{"compound": "amorphous InGaZnO4 (cooled at 3 K/ps)", "system": "Zn atom (neighbours O at 2.00, 2.03, 2.05 and 2.23 Å; H at 1.79 Å; nearest metal In at 2.93 Å; 1.79 Å from the defect) at interstitial H (charge -1; as H on metal; nearest metals Zn at 1.8 Å, In at 1.9 Å, Zn at 2.5 Å, In at 3.4 Å and Zn at 3.5 Å)", "method": "LAK ΔSCF on r²SCAN geometries", "remark": "not checked against measurements; a learned potential made the glass; usually not the lowest form at this charge; includes a lasting rearrangement of the glass; without the cell's charged background, about 0.2 eV higher per unit of positive charge", "EB(Zn 2p) − ⟨EB(Zn 2p, defect-free film)⟩ [eV]": 0.08}